r2SCAN+rVV10 gives KPt$_{2}$Se$_{3}$ in No. 166 a calculated band gap of 1.02 eV.
DD-RSH-CAM with spin-orbit coupling gives NaMg$_{3}$InS$_{5}$ in No. 12 a calculated band gap of 3.68 eV.